| compound | symmetry | system | method | remark | binding energy (positive if they attract) (Fermi level at the host's own trapped hole's level) [eV] |
|---|---|---|---|---|---|
| HfO2 | Pca21 | Si on Hf's site next to Ta on Hf's site | HSE06 | the host may rearrange around Si_Hf–Ta_Hf(+3) | 0.25 |